## low-density a-InGaZnO4 (ρ = 5.53 g/cm³), O atom (neighbours Ga at 1.92 Å (which has 4 O), Zn at 1.97 Å (4 O), Zn at 2.04 Å (3 O), In at 2.17 Å (5 O); 3.02 Å from the defect) at an O vacancy with one H 2.6 Å away (charge 0; as H on metal; the missing O was bonded to 1 Ga and 3 Zn; the metals nearest to the vacant site are Ga at 2.0 Å, Zn at 2.3 Å, Zn at 2.6 Å, Zn at 2.8 Å and Zn at 3.3 Å)
LAK on r²SCAN geometries results
remark: not checked against measurements; a learned potential made the glass; the structure isn't a minimum in HSE06; it may ionize in a larger cell; this form is never the stable one in HSE06
oxygen-17 isotropic hyperfine coupling (HFC): -91.0 MHz
¹⁷O hyperfine tensor eigenvalue closest to zero: -83.0 MHz
principal ¹⁷O hyperfine coupling constant of intermediate magnitude: -84.0 MHz
largest-magnitude ¹⁷O A-tensor principal component: -106 MHz

## amorphous indium-gallium oxide (2:1 In:Ga), O atom (neighbours Ga at 1.82 Å (which has 5 O), In at 2.08 Å (5 O), In at 2.27 Å (5 O); 3.35 Å from the defect) at an O vacancy with one H 2.7 Å away (charge 0; as H on metal; the missing O was bonded to 2 In and 2 Ga; the metals nearest to the vacant site are In at 1.9 Å, Ga at 2.1 Å, In at 2.2 Å, Ga at 2.5 Å and Ga at 3.6 Å)
r2SCAN meta-GGA results
remark: not checked against measurements; a learned potential made the glass; this form is never the stable one in HSE06
oxygen-17 isotropic hyperfine coupling (HFC): -31.4 MHz
¹⁷O hyperfine tensor eigenvalue closest to zero: -24.3 MHz
principal ¹⁷O hyperfine coupling constant of intermediate magnitude: -24.4 MHz
largest-magnitude ¹⁷O A-tensor principal component: -45.6 MHz